Calculations on Re on Al's site in luzonite Ga3AlAs4 in P-43m (an ordered alloy) with r²SCAN yield a d$_{min}$(Re–As), q = +2 of 2.41 Å, a magnitude of the Re displacement from its lattice site for defect charge +2 of 0.02 Å, a d$_{min}$(Re–As), q = +1 of 2.41 Å, a magnitude of the Re displacement from its lattice site for defect charge +1 of 0.01 Å, a d$_{min}$(Re–As), q = 0 of 2.41 Å and a magnitude of the Re displacement from its lattice site for defect charge 0 of 0.00 Å.